First-principles data

adsorbate-free Si(100) with buckled Si-Si dimers in a p(2×2) arrangement, Si atom (in Cl2HSi; bonded to H and 2 Cl, and to Si of the surface) of reacted SiHCl3 (split into Cl2HSi (on Si) and Cl (on Si)), adsorption density 0.85 nm⁻² | r2SCAN+rVV10 (remark: other products may be lower) | Si–H bond length 1.48 angstrom | minimum Si–Cl bond length 2.06 angstrom | maximum bond distance r_max(Si–Cl) 2.07 angstrom | bond distance r(Si–Si) to the surface 2.33 angstrom | perpendicular height above the outermost heavy atom of the adsorbate-free substrate 1.8 angstrom